According to DFT (PBE), Ga2AlPAs2 [P3m1] (remark: without LO-TO splitting) has a highest-frequency Γ mode without LO–TO splitting of 397 1/cm.